Computed values

HSE06 predicts that a (001) film of La5RuTe4 (about 10 Å thick (on the ordered crystal's own axes)) has a calculated band gap Eg of 0.00 eV. r2SCAN predicts that Rb2TlBr3 in Immm (remark: doubtful) has an electron effective mass of 0.66 m₀. r2SCAN predicts that Ru_Si in C54 TiSi2 in Fddd, #70 (1 out of 24) has a ΔE_sub of 1.14 eV. v2-sregTM gives the (111) surface of Zr3Sn in Pm-3m (12.7 Å film) a work function Φ of 4.17 eV. r2SCAN gives W_Ru^{0} (site 1 of 3) in Ru5 Sc4 W1 in P4/mmm, #123 (relative to the pure elements, supercell of 40 atoms) a formation energy of 3.18 eV. r2SCAN gives a neutral Pd vacancy (next to 2 Mg, 8 Pd and 2 W) in MgWPd6 in P4/mmm (32-atom cell) a DOS near EF (about ±0.4 eV) of 0.442 states/eV per atom. PBEsol predicts that a (010) film of Sc7Rh2Se2 (about 14 Å thick (on the ordered crystal's own axes), with Ru for the outermost Rh) has an average nearest-neighbor distance ⟨dNN⟩ of 2.612 Å, a z_max − z_min of the atomic positions of 12.37 Å and a distance from a substituted site to the nearest host atom in the film of 2.470 Å. r2SCAN gives Si4 Ti1 Zr1 (100) in Pmma, #51 (5.4 Å thick film) an average nearest-neighbor distance ⟨dNN⟩ of 2.500 Å, a film thickness (nucleus to nucleus) of 3.880 Å and a shortest interatomic distance d_min of 2.344 Å. r2SCAN predicts that Ge4 Mo3 Si4 Ta1 in Pm, #6 has an a-axis lattice constant of 6.251 Å, a lattice parameter b of 3.388 Å, a lattice constant c of 8.589 Å and a cell angle beta (conventional cell) of 90.00 degrees. r²SCAN+SOC gives S_i^{0} in As2 La6 S3 Se1 in C2/m, #12 (relative to the pure elements, supercell of 36 atoms) (remark: doubtful: it includes the strain energy of another functional's geometry) a formation energy of -0.42 eV. HSE06 gives N4 U1 W1 in P4/mmm, #123 a calculated band gap Eg of 0.00 eV. optB88-vdW predicts that the (010) surface of LiO3 in Imm2 (7.5 Å film) has a DOS near EF (about ±0.2 eV) of 0.204 states/eV per atom. r2SCAN predicts that V_Te^{0} (next to 4 Zn) in Cd4 S5 Te3 Zn4 in P3m1, #156 (relative to the pure elements, supercell of 48 atoms) has a formation energy of 3.47 eV. rev-vdW-DF2 predicts that a neutral Te-on-Se antisite (site 2 of 2) in Ge5S2Se2Te in Cm (30-atom cell, from the pure elements) (remark: doubtful: it includes the strain energy of another functional's geometry) has a formation energy of 0.70 eV. WC gives β-TaNO (100) (4.9 Å thick film) an IP of 6.46 eV. r2SCAN predicts that Mo4 Nb3 W4 (100) in C2/m, #12 (14.3 Å thick film) has a DOS near EF (about ±0.2 eV) of 0.556 states/eV per atom. r2SCAN gives Pt2 Rh2 Ti3 (001) in C2/m, #12 (6.3 Å thick film) an average nearest-neighbor distance ⟨dNN⟩ of 2.507 Å, a film thickness (nucleus to nucleus) of 4.851 Å and a shortest interatomic distance d_min of 2.426 Å. PBEsol predicts that the (11-20) surface of AgRu in R-3m (6.8 Å film) has a DOS near EF (about ±0.2 eV) of 1.212 states/eV per atom. r²SCAN+rVV10 gives Cu1 Ga1 V2 (010) in P21/m, #11 (7.8 Å thick film) a surface energy γ of 2.37 J/m^2. vdW-DF-cx gives Hf_i^{0} in Hf1 La2 O5 in C2/c, #15 (relative to the pure elements, supercell of 48 atoms) (remark: doubtful: it includes the strain energy of another functional's geometry) a formation energy of 3.81 eV. PBEsol predicts that Ba1 Ge1 P2 in I-42d, #122 has an electron effective mass of 0.34 m₀. PBEsol+D3(BJ) predicts that AlIn2GaAs4 in P-42m (remark: doubtful: it includes the strain energy of another functional's geometry) has an enthalpy of mixing ΔH_mix from the P-43m end members AlGa3As4 and AlIn3As4 of 10.30 meV atom⁻¹. PET-OMat-S (machine-learned potential) predicts that Ga2 Ir3 La3 in Cmcm, #63 has a formation enthalpy of -0.74 eV/atom. PBEsol gives Se2 Te1 Zn3 in P63mc, #186 an elastic tensor component C13 of 34.08 GPa, an elastic tensor component C33 of 115.6 GPa, an elastic tensor component C44 of 21.47 GPa and a Voigt-Reuss-Hill Poisson ratio ν_VRH of 0.307. optB86b-vdW predicts that Sn_Al (3-fold site) in Al5 Ba1 In1 Sr4 in P-6m2, #187 (1 out of 20) (remark: doubtful: it includes the strain energy of another functional's geometry) has a ΔE_sub of -0.81 eV. PBEsol predicts that Sb1 Sc1 Ti2 (001) in Cmcm, #63 (8.0 Å thick film) has a surface energy γ of 1.77 J/m^2. r2SCAN predicts that Ba1 Mg1 O2 (001) in Pnma, #62 (18.0 Å thick film) has a surface energy γ of 0.91 J/m^2. r2SCAN predicts that Pt1 Se1 Te1 (010) in P21/m, #11 (7.8 Å thick film) (remark: doubtful: it includes the strain energy of another functional's geometry) has a surface energy γ of 0.89 J/m^2. r2SCAN predicts that Nb_V in N5 V2 W3 in P-6m2, #187 (1 out of 8) (remark: doubtful: the cells may differ in a second way, such as a distortion that only some of them made, so their differences needn't come from the stated change) has a DOS near EF (about ±0.4 eV) of 0.357 states/eV per atom. HSEsol predicts that Al1 Pd1 Y4 Zn2 (10-10) in R-3m, #166 (5.7 Å thick film) has a DOS near EF (about ±0.2 eV) of 0.543 states/eV per atom. PBEsol gives Cu1 Mg5 Rh1 in C2/m, #12 an a-axis lattice constant of 6.408 Å, a lattice parameter b of 6.389 Å, a lattice constant c of 6.407 Å, a mass density of 3.646 g/cm³, an average nearest-neighbor distance ⟨dNN⟩ of 2.727 Å and a mean nearest-neighbour (NN) distance of copper for a coordination number of 12 of 2.991 Å. LDA gives the (010) surface of Cu2HgSiSeTe3 in Cm (4.3 Å film) (remark: doubtful: the cells may differ in a second way, such as a distortion that only some of them made, so their differences needn't come from the stated change) a conduction band minimum below the vacuum level of 4.63 eV.